Simulation summary

## YScIn2N4 [C2/m]
MACE-MPA-0+D3(BJ) (machine-learned potential) results
shear modulus (VRH average): 93.18 GPa
polycrystalline Young's modulus (Hill): 233.2 GPa
Poisson's ratio from the Hill-averaged bulk and shear moduli: 0.251
polycrystalline longitudinal elastic wave velocity vl: 6.398 km/s
aggregate shear-wave velocity VS: 3.688 km/s
Debye temperature derived from elastic moduli: 522.4 K